Formula & Space group & System & Method & Remark & Surface formation energy [J/m²] \\
\hline
RuTlF6 & R-3m & (11-20) surface, 15.5 Å film & SevenNet-0 (machine-learned potential) & - & 0.08 \\
Ir₂P₂Y(100) surface & P4/nmm & t_film = 6.1 Å & PET-MAD-S 1.6 (machine-learned potential) & - & 1.30 \\
ordered PbSe₀.₅Te₀.₅(112̄0) surface & R3m & t_film = 6.5 Å & HSEsol & doubtful: it includes the strain energy of another functional's geometry & 0.32 \\
Cl₂I₂MgRb₂(100) surface & I4/mmm & t_film = 5.1 Å & r2SCAN meta-GGA & - & 0.19 \\
AsCoTe(001) surface & P2₁3 & t_film = 14.8 Å & DFT (PBEsol) & - & 1.02 \\
Hf₂N₄TiV(112̄0) surface & R3̄m & t_film = 6.2 Å & HSE06 hybrid DFT & doubtful: it includes the strain energy of another functional's geometry & 2.80 \\
Al₄As₂GaSb₃(010) surface & Cm & t_film = 8.4 Å & MACE-MPA-0 (machine-learned potential) & - & 0.51 \\
Ga₃Ge₂Sc₃Zn(101̄0) surface & P6̄2m & t_film = 5.9 Å & r2SCAN meta-GGA & - & 1.03 \\
CrB-type YGe & Cmcm & (100) surface, 6.4 Å film & optPBE-vdW & doubtful: it includes the strain energy of another functional's geometry & 1.60 \\
KIn2ClBr2 & I4/mmm & (110) surface, 9.6 Å film & r2SCAN meta-GGA & - & 0.10 \\
SrO2 & Immm & (100) surface, 6.3 Å film & SevenNet-0 (machine-learned potential) & - & 0.72 \\
K2NiF6 & Fm-3m & (110) surface, 11.4 Å film & DFT-LDA & doubtful: it includes the strain energy of another functional's geometry & 0.23 \\